* Ga1 Pd2 Y2(1 0 1) slab in P4/mbm, tetragonal, thickness t = 11.5 Å: DFT-HSE06 (remark: doubtful: it includes the strain energy of another functional's geometry) surface energy 1.21 J/m2
* corundum-type V2O3 in R-3c, Ag substituting for V, 1 in 16: DFT-r2SCAN lattice constant a 5.011 Å, lattice constant c 13.94 Å, mean distance from the doped site to its 6 nearest neighbours 2.336 Å, change in volume per atom 1.009 %
* CuNiCo6Al4 in I4/mmm: PET-OMat-S (machine-learned potential) elastic Debye temperature 519.3 K
* ordered In1.5Ga0.5Al2NP3 in Cm, monoclinic: MACE-MPA-0 (machine-learned potential) shear modulus (Hill average) 34.37 GPa, Young's modulus (Hill average) 90.38 GPa, highest zone-centre vibration of the computed cell 525.0 cm⁻¹, energy of mixing from In2Al2NP3 and Ga2Al2NP3 in the P3m1 structure 22.52 meV/atom, Poisson's ratio (Hill average) 0.315, Vickers hardness (empirical estimate) 5.190 GPa